First-principles data

Pb<sub>4</sub>Sn<sub>3</sub>S<sub>6</sub>Se (Cm, no. 8) was studied in r²SCAN, where its volume equals 26.5 Å³ per atom.

ScTa<sub>5</sub> (C2/m, no. 12) was studied in GGA-PBEsol, where its volume equals 18.4 Å³ per atom.